Calculated properties

## GeZrTi2O8 (P422), on the lattice of HfZrTi2O8
r2SCAN results
calculated Eg^dir: 0.764 eV

## MoTaS4 (P-6m2)
rev-vdW-DF2 results
volume per atom: 18.6 Å³ per atom